Computed values

## AgBiSeS (P6_3mc)
r²SCAN+rVV10 results
average QTAIM atomic volume of Ag: 23.4 Å³
average QTAIM atomic volume of Bi: 22.8 Å³
average QTAIM atomic volume of Se: 27.6 Å³
average QTAIM atomic volume of S: 29.3 Å³

## Be(OH)2 (P4_12_12)
DFT (r2SCAN) results
hull distance: 15 meV atom⁻¹
crystal binding energy relative to isolated atoms: 4.64 eV per atom
volumetric mass density: 2.12 g/cm^3
experimental value: Be(OH)2 (P212121): cohesive energy = 517.98 kcal/mol (single crystal, atomization enthalpy at 298.15 K), density = 1.909 g/cm³

## SrScZn17 (R3m)
DFT (r2SCAN) results
unscreened plasma energy of the conduction electrons: 4.02 eV
lowest of the three principal unscreened plasma energies: 3.83 eV
energy of the lowest-lying plasmon: 12.19 eV
quasi-static Q_LSPR (−ε_1/ε_2) at 633 nm: 0.01
opaque-surface solar absorptance α_sol: 32 %
VLT (10 nm film): 12 %

## Ba2GaO3F (P4/nmm)
DFT (r2SCAN) results
m* of holes parallel to the (001) plane: 1.1 m_0